Computed values

Formula; Symmetry; Functional; 4d orbital population per Pd atom (occupied states); Centre of gravity of the occupied Pd 4d states with respect to the Fermi energy [eV]; 5d orbital population per Au atom (occupied states); Centre of gravity of the occupied Au 5d states with respect to the Fermi energy [eV]; 3d orbital population per Zn atom (occupied states); Centre of gravity of the occupied Zn 3d states with respect to the Fermi energy [eV]
monoclinic Pd5Au2Zn2; C2/m; DFT (r2SCAN); 9.5; -2.43; 9.7; -4.43; 10; -7.21